DFT results

compound  method  d<sub>min</sub>(adatom–Al) at the saddle point of the lowest-energy hopping path [angstrom]  vertical distance above the clean surface's outermost atom at the saddle of the minimum-barrier hop [angstrom]  magnitude of the adatom's Hirshfeld spin moment at the transition state of the lowest-barrier hop [μ_B]
a single W adatom on Al(111) under 1.5% of biaxial tension  r2SCAN+rVV10  2.41  1.58  2.01